- Ga<sub>3</sub>InZn<sub>2</sub>Te<sub>8</sub> (C2, monoclinic): PET-MAD-S 1.6 (machine-learned potential) Hill shear modulus 20.82 GPa, Hill Young's modulus E<sub>H</sub> 51.12 GPa, highest zone-center phonon frequency of the computed cell 210.6 cm⁻¹, ΔE<sub>mix</sub> vs. I-4 ZnIn<sub>2</sub>Te<sub>4</sub> and I-4 ZnGa<sub>2</sub>Te<sub>4</sub> 2.479 meV atom⁻¹, Poisson's ratio ν<sub>H</sub> in the Hill approximation 0.228, longitudinal sound speed in the polycrystalline material 3.257 km/s
- Pb<sub>3</sub>SnBa<sub>4</sub>S<sub>8</sub> (P1, triclinic): PET-OMat-S (machine-learned potential) compression modulus 28 GPa